Simulation summary

formula, space group, system, functional, volume [Å³/atom]
I₅Li₃Tl₂, "C2/m, no. 12", -, PBEsol, 33
kesterite copper zinc germanium sulfide, -, -1.5% biaxial strain parallel to (110), rev-vdW-DF2, 19
Ag₅MgSr, "I4̄m2, no. 119", -, PET-MAD-S 1.6 (machine-learned potential), 21
RbNa4AuP2, R-3m, -, PBEsol, 25